Crystal  Space group  Method  net magnetization [μB/atom]
HfTiPd4Pt2  I4/mmm  DFT-r2SCAN  0.00